{"compound": "intermetallic ZnGa₃", "space_group": "#221", "method": "r2SCAN", "interband contribution to ε2 at 0.5 eV": 83, "interband contribution to ε2 at 0.75 eV": 92, "interband contribution to ε2 at 1 eV": 107, "interband contribution to ε2 at 1.25 eV": 103, "interband contribution to ε2 at 1.5 eV": 42, "interband contribution to ε2 at 2 eV": 14}